Calculated properties

Lanthanum substituting for boron in h-boron nitride [P63/mmc, #194] was studied in r2SCAN+rVV10, where its dNN(La–N) at q = +1 equals 2.23 Å, its Δr(La) from the lattice site, q = +1 equals 1.24 Å, its dNN(La–N) at q = 0 equals 2.21 Å, its Δr(La) from the lattice site, q = 0 equals 1.07 Å, its dNN(La–N) at q = -1 equals 2.25 Å and its Δr(La) from the lattice site, q = -1 equals 1.18 Å.